1. Si(100)-(2×1), with one H on each dimer atom, reaction Si-H* + Mo(NtBu)2(NMe2)2 → Si-NMe2* + MoH(NtBu)2(NMe2) (Mo(NtBu)2(NMe2)2 = bis(tert-butylimido)bis(dimethylamido)molybdenum), 2.36 nm² cell, gas at 10 Pa: transition-state theory on optB88-vdW//r2SCAN+rVV10 (remark: r2SCAN+rVV10 missed its lab check on sticking probabilities; a lower path may exist; with estimated vibrations) log10[k(250 °C)/s⁻¹] for the adsorbed precursor state reacting 4.7
2. clean copper (111) surface, reaction Hf(NMe2)4 → C8H23HfN4* + H* (by C-H scission; Hf(NMe2)4 = tetrakis(dimethylamido)hafnium) at a full inhibitor layer of 1,3-diisopropylimidazol-2-ylidene (bound by IiPr → IiPr*; 1.3 per nm²), 1.48 nm² cell: r2SCAN+rVV10 (remark: not checked against measurements) energy of the transition state with respect to the separated reactants 0.47 eV, transition-state energy relative to the adsorbed state 1.39 eV, E(adsorbed products) − E(separated reactants) 0.15 eV
3. amorphous HfO2 with 6.7 OH per nm², reaction [C4H9S]* + HfCpCl3 → Cl* + [C4H9S]Hf(C5H5)Cl2 (HfCpCl3 = trichloro(cyclopentadienyl)hafnium) at a full inhibitor layer of butanethiol (bound by BuSH + OH* → C4H9S* + H2O; 3.3 per nm²), 1.19 nm² cell, gas at 10 Pa: transition-state theory on r2SCAN+rVV10 (remark: not checked against measurements; from a constrained structure, not a true saddle; one patch of a glass that a learned potential made; the constraint may raise the top; the products lie above the transition state; with estimated vibrations) kB T² d ln k/dT for the reaction from the adsorbed state at 250 °C 1.14 eV, lg(A/s⁻¹) for the forward reaction of the adsorbed reactant, T = 250 °C 13.1, log10[k(250 °C)/s⁻¹] for the adsorbed precursor state reacting 2.1, log10 of the fraction of impinging molecules that react at 250 °C -4.0
4. bare TiN(100), reaction RuCpEt(CO)2 → Ru(C5H5)Et(CO)* + CO* (RuCpEt(CO)2 = dicarbonyl(cyclopentadienyl)(ethyl)ruthenium) at a full inhibitor layer of butanethiol (bound by BuSH → C4H9S* + ½ H2; 5.6 per nm²), 1.78 nm² cell: rev-vdW-DF2//r2SCAN+rVV10 (remark: not checked against measurements; a structure isn't fully relaxed; from a constrained structure, not a true saddle; its electronic state is in doubt; other bonds change too; the reference layer relaxed to a lower form) transition-state energy relative to the adsorbed state 5.72 eV